Computed values

formula	system	functional	remark	result
α-cristobalite SiO2(101) with 4.9 single silanols per nm²	reaction O-Hf(C5H5)(OH)2* + H2O → O-Hf(OH)3* + CpH (co-reactant's ligand exchange; following O-H* + HfCp(NMe2)3 → O-Hf(C5H5)(NMe2)2* + HNMe2 and then O-Hf(C5H5)(NMe2)2* + H2O → O-Hf(C5H5)(NMe2)(OH)* + HNMe2 and then O-Hf(C5H5)(NMe2)(OH)* + H2O → O-Hf(C5H5)(OH)2* + HNMe2; the grafted Hf is bonded to one O of the surface), 1.63 nm² cell	rev-vdW-DF2//r²SCAN+rVV10	not checked against measurements	adsorption energy before reaction (negative if bound) -0.70 eV; reaction energy (from the separated reactants to the separated products) 0.27 eV; reaction energy (from the separated reactants to the separated products, at the best site found) 0.15 eV; reaction energy (from the separated reactants to the adsorbed products, before desorption) -0.06 eV; desorption energy of the gaseous product 0.33 eV
Si(100)-(2×1), with one Cl on each dimer atom	etch step (*Si)2SiCl2 + H(g) → (*Si)SiHCl2 + *Si• (H• breaking the Si-Si back bond; once the site has reacted with 1 Cl2), 1.18 nm² cell	r²SCAN+rVV10	not checked against measurements; includes the strain of a crowded layer	adsorption energy before reaction (negative if bound) -0.07 eV; reaction energy (from the separated reactants to the product) -2.39 eV
clean Si(001)-2×1, with one Ge atom just under the site	reaction AsH3(g) → AsH2* + H* (dissociative adsorption) at the two atoms of one dimer (bare Si and bare Si), 2.36 nm² cell	r²SCAN+rVV10	not checked against measurements	adsorption energy before reaction (negative if bound) -1.03 eV; reaction energy (from the separated reactants to the product) -2.55 eV